{"compound": "Al", "space_group": "Fm-3m, #225", "system": "free-standing (110) nanofilm (thickness 1.83 nm), conduction along [1-10] at 300 K, 13 atomic planes thick", "method": "RPBE on rescaled r²SCAN geometries", "remark": "not checked against measurements", "Sharvin conductance per unit width with EF shifted by -0.2 eV [G₀/nm]": 29.6, "Sharvin conductance per unit width with EF shifted by -0.1 eV [G₀/nm]": 30.0, "Sharvin conductance per unit width with EF shifted by +0.1 eV [G₀/nm]": 34.1, "Sharvin conductance per unit width with EF shifted by +0.2 eV [G₀/nm]": 33.8}
{"compound": "NiSi", "space_group": "Pnma, #62", "system": "free-standing (100) nanofilm (thickness 0.77 nm), 12 atomic planes, both sides ending in Si 0.87 Å above the adjacent Ni plane as cut, ordered F overlayer adsorbed on the upper side at 5.4 atoms nm⁻², current in the [001] direction at 300 K", "method": "RPBE on rescaled r²SCAN geometries", "remark": "not checked against measurements", "ballistic conductance divided by width (Gb/W) [G₀/nm]": 4.33, "ballistic conductance per unit area [×10¹⁵ S/m²]": 0.430, "(G_bal/A)/(G_bal/A)_bulk": 0.878, "CRTA conductivity divided by the bulk value at identical τ": 0.399, "ballistic conductance ratio G/G_clean (same crystallographic direction)": 1.12}
{"compound": "Ru", "space_group": "P63/mmc, #194", "system": "free-standing (0001) nanofilm (thickness 2.99 nm), 14 layers of atoms, upper face decorated with ordered nitrogen adatoms (7.9 nm⁻²), J ∥ [11-20], T = 300 K", "method": "PBEsol on rescaled r²SCAN geometries", "remark": "not checked against measurements", "Sharvin conductance per unit width with EF shifted by -0.2 eV [G₀/nm]": 46.6, "Sharvin conductance per unit width with EF shifted by -0.1 eV [G₀/nm]": 48.2, "Sharvin conductance per unit width with EF shifted by +0.1 eV [G₀/nm]": 49.6, "Sharvin conductance per unit width with EF shifted by +0.2 eV [G₀/nm]": 51.2}
{"compound": "MoP", "space_group": "P-6m2, #187", "system": "free-standing (0001) nanofilm (thickness 0.48 nm), 3 atomic layers thick, P-terminated top and bottom, current in the [1-100] direction at 300 K", "method": "PBEsol + non-self-consistent spin-orbit coupling on rescaled r²SCAN geometries", "remark": "not checked against measurements; a lower magnetic state may have been missed", "Sharvin conductance per unit width with EF shifted by -0.2 eV [G₀/nm]": 7.81, "Sharvin conductance per unit width with EF shifted by -0.1 eV [G₀/nm]": 7.26, "Sharvin conductance per unit width with EF shifted by +0.1 eV [G₀/nm]": 7.84, "Sharvin conductance per unit width with EF shifted by +0.2 eV [G₀/nm]": 7.29}
{"compound": "Ag", "space_group": "Fm-3m, #225", "system": "free-standing (111) nanofilm (thickness 2.37 nm), conduction along [10-1] at 300 K, 10 atomic planes thick", "method": "RPBE on rescaled r²SCAN geometries", "remark": "not checked against measurements", "ballistic conductance divided by width (Gb/W) [G₀/nm]": 26.9, "ballistic conductance per unit area [×10¹⁵ S/m²]": 0.857, "(G_bal/A)/(G_bal/A)_bulk": 0.989, "CRTA conductivity divided by the bulk value at identical τ": 0.962}
{"compound": "Mo", "space_group": "Im-3m, #229", "system": "free-standing (111) nanofilm (thickness 0.46 nm), conduction along [10-1] at 300 K, 5 atomic planes thick", "method": "PBEsol on rescaled r²SCAN geometries", "remark": "not checked against measurements; very sensitive to the Fermi level", "ballistic conductance divided by width (Gb/W) [G₀/nm]": 1.76, "ballistic conductance per unit area [×10¹⁵ S/m²]": 0.302, "(G_bal/A)/(G_bal/A)_bulk": 0.244, "CRTA conductivity divided by the bulk value at identical τ": 0.0861}
{"compound": "Ir", "space_group": "Fm-3m", "system": "free-standing 1.11 nm thick (111) film, 5 atomic layers, with 7.8 F atoms/nm² adsorbed in an ordered layer on the top face, 300 K, current along [1-21]", "method": "PBEsol + non-self-consistent spin-orbit coupling on rescaled r²SCAN geometries", "remark": "not checked against measurements", "ballistic conductance divided by width (Gb/W) [G₀/nm]": 21.1, "ballistic conductance per unit area [×10¹⁵ S/m²]": 1.48, "(G_bal/A)/(G_bal/A)_bulk": 0.768, "CRTA conductivity divided by the bulk value at identical τ": 0.517, "ballistic conductance ratio G/G_clean (same crystallographic direction)": 0.859}
{"compound": "Au", "space_group": "Fm-3m, #225", "system": "free-standing (100) nanofilm (thickness 0.41 nm), conduction along [001] at 300 K, 2 atomic planes thick", "method": "RPBE on rescaled r²SCAN geometries", "remark": "not checked against measurements", "Sharvin conductance per unit width with EF shifted by -0.2 eV [G₀/nm]": 5.13, "Sharvin conductance per unit width with EF shifted by -0.1 eV [G₀/nm]": 5.24, "Sharvin conductance per unit width with EF shifted by +0.1 eV [G₀/nm]": 5.46, "Sharvin conductance per unit width with EF shifted by +0.2 eV [G₀/nm]": 5.57}
{"compound": "AlMo3", "space_group": "Pm-3n, #223", "system": "free-standing (100) nanofilm (thickness 0.43 nm), transport at 300 K along the in-plane <100> axis of higher resistivity, slab of 3 atomic layers ending in Al/Mo planes on both sides", "method": "PBEsol on rescaled r²SCAN geometries", "remark": "not checked against measurements; functionals differ widely on its moments", "ballistic conductance divided by width (Gb/W) [G₀/nm]": 5.26, "ballistic conductance per unit area [×10¹⁵ S/m²]": 0.948, "(G_bal/A)/(G_bal/A)_bulk": 1.70, "CRTA conductivity divided by the bulk value at identical τ": 1.30}
{"compound": "ScAl3", "space_group": "Pm-3m, #221", "system": "free-standing (111) nanofilm (thickness 1.18 nm), 5 layers of atoms, upper face decorated with ordered hydrogen adatoms (3.5 nm⁻²), J ∥ [1-21], T = 300 K", "method": "RPBE on rescaled r²SCAN geometries", "remark": "not checked against measurements", "ballistic conductance divided by width (Gb/W) [G₀/nm]": 4.74, "ballistic conductance per unit area [×10¹⁵ S/m²]": 0.307, "(G_bal/A)/(G_bal/A)_bulk": 0.553, "CRTA conductivity divided by the bulk value at identical τ": 0.301, "ballistic conductance ratio G/G_clean (same crystallographic direction)": 0.901}
{"compound": "TiAl3", "space_group": "I4/mmm, #139", "system": "free-standing (112) nanofilm (thickness 0.69 nm), D022 structure, 3 atomic layers, 300 K, current along [11-1]", "method": "RPBE on rescaled r²SCAN geometries", "remark": "not checked against measurements; functionals differ widely on its moments", "Sharvin conductance per unit width with EF shifted by -0.2 eV [G₀/nm]": 3.99, "Sharvin conductance per unit width with EF shifted by -0.1 eV [G₀/nm]": 4.02, "Sharvin conductance per unit width with EF shifted by +0.1 eV [G₀/nm]": 4.25, "Sharvin conductance per unit width with EF shifted by +0.2 eV [G₀/nm]": 3.58}
{"compound": "AlNi", "space_group": "Pm-3m, #221", "system": "free-standing (111) nanofilm (thickness 0.74 nm), 9 atomic planes, Al termination on each side, ordered Cl adsorption on the top surface at 7.1 atoms nm⁻², [10-1] transport at 300 K", "method": "DFT-r2SCAN", "remark": "not checked against measurements", "ballistic conductance divided by width (Gb/W) [G₀/nm]": 8.23, "ballistic conductance per unit area [×10¹⁵ S/m²]": 0.858, "(G_bal/A)/(G_bal/A)_bulk": 0.834, "CRTA conductivity divided by the bulk value at identical τ": 0.776, "ballistic conductance ratio G/G_clean (same crystallographic direction)": 0.893}
{"compound": "RhSi", "space_group": "Pnma, #62", "system": "free-standing (001) nanofilm (thickness 0.32 nm), atomic layers: 4, termination: Si on Rh (both faces), unrelaxed first interlayer spacing: 0.93 Å, temperature: 300 K, current direction: [100]", "method": "DFT-r2SCAN", "remark": "not checked against measurements; the relaxation wasn't fully converged; magnetic here, unlike the bulk, perhaps spuriously; functionals differ widely on its moments", "Sharvin conductance per unit width with EF shifted by -0.2 eV [G₀/nm]": 2.72, "Sharvin conductance per unit width with EF shifted by -0.1 eV [G₀/nm]": 2.49, "Sharvin conductance per unit width with EF shifted by +0.1 eV [G₀/nm]": 2.62, "Sharvin conductance per unit width with EF shifted by +0.2 eV [G₀/nm]": 2.88}
{"compound": "MoSi2", "space_group": "I4/mmm, #139", "system": "free-standing (001) nanofilm (thickness 0.78 nm), 6 atomic planes, both sides ending in Si 1.29 Å above the adjacent Mo plane as cut, ordered N overlayer adsorbed on the upper side at 9.7 atoms nm⁻², current in the [010] direction at 300 K", "method": "PBEsol on rescaled r²SCAN geometries", "remark": "not checked against measurements", "ballistic conductance divided by width (Gb/W) [G₀/nm]": 5.44, "ballistic conductance per unit area [×10¹⁵ S/m²]": 0.540, "(G_bal/A)/(G_bal/A)_bulk": 4.59, "CRTA conductivity divided by the bulk value at identical τ": 2.48}
{"compound": "Cu", "space_group": "Fm-3m", "system": "free-standing 1.07 nm thick (100) film, 6 atomic layers, with 7.8 F atoms/nm² adsorbed in an ordered layer on the top face, 300 K, current along [001]", "method": "DFT-r2SCAN", "remark": "not checked against measurements", "Sharvin conductance per unit width with EF shifted by -0.2 eV [G₀/nm]": 9.70, "Sharvin conductance per unit width with EF shifted by -0.1 eV [G₀/nm]": 8.47, "Sharvin conductance per unit width with EF shifted by +0.1 eV [G₀/nm]": 8.98, "Sharvin conductance per unit width with EF shifted by +0.2 eV [G₀/nm]": 11.3}
{"compound": "CoSi2", "space_group": "Fm-3m, #225", "system": "free-standing (111) nanofilm (thickness 3.07 nm), 30 atomic planes, both sides ending in Si 0.77 Å above the adjacent Co plane as cut, ordered H overlayer adsorbed on the upper side at 8.2 atoms nm⁻², current in the [10-1] direction at 300 K", "method": "RPBE on rescaled r²SCAN geometries", "remark": "not checked against measurements", "ballistic conductance divided by width (Gb/W) [G₀/nm]": 27.2, "ballistic conductance per unit area [×10¹⁵ S/m²]": 0.678, "(G_bal/A)/(G_bal/A)_bulk": 0.866, "CRTA conductivity divided by the bulk value at identical τ": 0.716, "ballistic conductance ratio G/G_clean (same crystallographic direction)": 0.925}
{"compound": "WC", "space_group": "P-6m2, #187", "system": "free-standing (11-20) nanofilm (thickness 1.17 nm), conduction along [0001] at 300 K, 8 atomic planes thick", "method": "PBEsol on rescaled r²SCAN geometries", "remark": "not checked against measurements; functionals differ widely on its moments", "ballistic conductance divided by width (Gb/W) [G₀/nm]": 7.00, "ballistic conductance per unit area [×10¹⁵ S/m²]": 0.467, "(G_bal/A)/(G_bal/A)_bulk": 1.91, "CRTA conductivity divided by the bulk value at identical τ": 1.25}
{"compound": "NbSi2", "space_group": "P6222, #180", "system": "free-standing (10-10) nanofilm (thickness 0.37 nm), 5-layer slab, Si-terminated on both sides, outermost Si–Si interlayer spacing 0.66 Å before relaxation, transport along [0001] at 300 K", "method": "PBEsol + non-self-consistent spin-orbit coupling on rescaled r²SCAN geometries", "remark": "not checked against measurements", "Sharvin conductance per unit width with EF shifted by -0.2 eV [G₀/nm]": 2.15, "Sharvin conductance per unit width with EF shifted by -0.1 eV [G₀/nm]": 1.88, "Sharvin conductance per unit width with EF shifted by +0.1 eV [G₀/nm]": 2.07, "Sharvin conductance per unit width with EF shifted by +0.2 eV [G₀/nm]": 2.97}
{"compound": "Rh", "space_group": "Fm-3m, #225", "system": "free-standing (100) nanofilm (thickness 1.14 nm), 6 layers of atoms, upper face decorated with ordered oxygen adatoms (6.9 nm⁻²), J ∥ [011], T = 300 K", "method": "DFT-r2SCAN", "remark": "not checked against measurements", "Sharvin conductance per unit width with EF shifted by -0.2 eV [G₀/nm]": 19.9, "Sharvin conductance per unit width with EF shifted by -0.1 eV [G₀/nm]": 19.8, "Sharvin conductance per unit width with EF shifted by +0.1 eV [G₀/nm]": 18.7, "Sharvin conductance per unit width with EF shifted by +0.2 eV [G₀/nm]": 19.5}
{"compound": "AlCo", "space_group": "Pm-3m, #221", "system": "free-standing (111) nanofilm (thickness 1.22 nm), 15 atomic layers thick, Al-terminated top and bottom, current in the [1-21] direction at 300 K", "method": "DFT-PBEsol", "remark": "not checked against measurements", "ballistic conductance divided by width (Gb/W) [G₀/nm]": 8.19, "ballistic conductance per unit area [×10¹⁵ S/m²]": 0.519, "(G_bal/A)/(G_bal/A)_bulk": 1.16, "CRTA conductivity divided by the bulk value at identical τ": 0.967}
{"compound": "Ta", "space_group": "Im-3m, #229", "system": "free-standing (110) nanofilm (thickness 1.17 nm), 5 layers of atoms, upper face decorated with ordered chlorine adatoms (6.5 nm⁻²), J ∥ [001], T = 300 K", "method": "PBEsol on rescaled r²SCAN geometries", "remark": "not checked against measurements", "ballistic conductance divided by width (Gb/W) [G₀/nm]": 21.7, "ballistic conductance per unit area [×10¹⁵ S/m²]": 1.45, "(G_bal/A)/(G_bal/A)_bulk": 0.782, "CRTA conductivity divided by the bulk value at identical τ": 0.650, "ballistic conductance ratio G/G_clean (same crystallographic direction)": 0.863}
{"compound": "CoSi", "space_group": "P213", "system": "free-standing 1.1 nm thick (100) film, 20 atomic layers, both faces Co/Si-terminated and cut 1.32 Å above the next Co/Si layer, 300 K, current along the more conductive in-plane <100> axis", "method": "DFT-r2SCAN", "remark": "not checked against measurements; magnetic here, unlike the bulk, perhaps spuriously; functionals differ widely on its moments", "ballistic conductance divided by width (Gb/W) [G₀/nm]": 2.37, "ballistic conductance per unit area [×10¹⁵ S/m²]": 0.168, "(G_bal/A)/(G_bal/A)_bulk": 2.55, "CRTA conductivity divided by the bulk value at identical τ": 2.69, "ratio of majority-spin to total ballistic conductance [%]": 50}
{"compound": "CuAl2", "space_group": "I4/mcm", "system": "free-standing 0.75 nm thick (101) film, 12 atomic layers, both faces Al-terminated and cut 0.34 Å above the next Cu layer, 300 K, current along [1-1-1]", "method": "DFT-r2SCAN", "remark": "not checked against measurements", "Sharvin conductance per unit width with EF shifted by -0.2 eV [G₀/nm]": 6.62, "Sharvin conductance per unit width with EF shifted by -0.1 eV [G₀/nm]": 6.25, "Sharvin conductance per unit width with EF shifted by +0.1 eV [G₀/nm]": 6.91, "Sharvin conductance per unit width with EF shifted by +0.2 eV [G₀/nm]": 7.51}
{"compound": "TaN", "space_group": "P-6m2, #187", "system": "free-standing (0001) nanofilm (thickness 1.88 nm), 13 atomic layers thick, Ta-terminated top and bottom, current in the [11-20] direction at 300 K", "method": "DFT-r2SCAN", "remark": "not checked against measurements; magnetic here, unlike the bulk, perhaps spuriously; functionals differ widely on its moments; another spin state competes", "Sharvin conductance per unit width with EF shifted by -0.2 eV [G₀/nm]": 9.97, "Sharvin conductance per unit width with EF shifted by -0.1 eV [G₀/nm]": 8.14, "Sharvin conductance per unit width with EF shifted by +0.1 eV [G₀/nm]": 5.87, "Sharvin conductance per unit width with EF shifted by +0.2 eV [G₀/nm]": 5.32}